First-principles data

Task: estimate the HSE06 on r2SCAN geometries result for an O vacancy (charge +1; the missing O was bonded to 2 In and 1 Ga; nearest metals Ga at 1.8 Å, In at 2.4 Å, In at 3.0 Å, Zn at 3.1 Å and In at 3.4 Å) in low-density amorphous structure of InGaZnO₄ at 5.53 grams per cubic centimetre (remark: not checked against measurements; a learned potential made the glass; it may ionize in a larger cell; this form is never the stable one in HSE06).
Answer: rms width of the whole ESR spectrum from In, Ga and H hyperfine coupling 103.7 mT, RMS field spread σ_B of the whole In, Ga and H EPR hyperfine pattern about its center of gravity (largest single-nucleus contribution excluded) 34.3 mT and unpaired-spin participation ratio relative to the cell size (about 170 atoms) 0.028